Simulation summary

We ran revPBE+D3(BJ) on the (010) face of BeS2SeZn2 in #44 (d_slab = 22.2 Å) and found that its electron affinity is 2.97 eV.